With rev-vdW-DF2, we obtain for I-precovered Mo(321) (6.3 I per nm²) with adsorbed CH₃OH (in-plane cell area 1.11 nm²) (remark: this method missed its lab check on clean surfaces) an adsorption energy (negative if bound) of -0.70 eV and a change in adsorption energy from the clean surface (positive if weaker) of 0.34 eV. Calculations on N-precovered Ir(111) (3.7 N per nm²) with adsorbed IrH(PF₃)₄ (in-plane cell area 1.61 nm²) with rev-vdW-DF2 (remark: this method missed its lab check on clean surfaces; an adsorbed state may be short-lived) yield an adsorption energy (negative if bound) of -0.67 eV and a change in adsorption energy from the clean surface (positive if weaker) of -0.01 eV. Calculations on CH₃ on Ru(0001) with 1.3 dmpd nm⁻² preadsorbed (1.59 nm² cell, dmpd: 2,4-dimethylpentadienyl) with optB88-vdW//rev-vdW-DF2 (remark: the same calculation in rev-vdW-DF2 missed its lab check on clean surfaces) yield an adsorption energy (negative if bound) of -2.19 eV. With r2SCAN+rVV10//rev-vdW-DF2, we obtain for F-precovered Rh(111) (9.9 F per nm²) with adsorbed (CH₃)₂NNH₂ (in-plane cell area 1.01 nm²) (remark: the same calculation in rev-vdW-DF2 missed its lab check on clean surfaces; the slab's lower magnetic state isn't used) an adsorption energy (negative if bound) of -3.23 eV and a change in adsorption energy from the clean surface (positive if weaker) of -1.25 eV. With r2SCAN+rVV10, we obtain for N2O adsorbed on W(110), with half a layer of O in threefold hollows (2×1) (coverage 0.88 per nm², intact) (remark: not checked against measurements; at best metastable, as a reacted form is lower in r2SCAN+rVV10) an adsorption energy (negative if bound) of -1.33 eV.